Computed values

Crystal, Space group, Functional, Result
Pd-Cu-Al compound PdCu5Al2, "Pbam, No. 55", DFT (r2SCAN), density of states at the Fermi level 0.33 per eV per atom
yttrium ruthenium aluminum carbide YRu2AlC, "Cmcm, No. 63", DFT (r2SCAN), "ε″ (interband, 3 eV) 14; ε″ (interband, 5 eV) 7.4"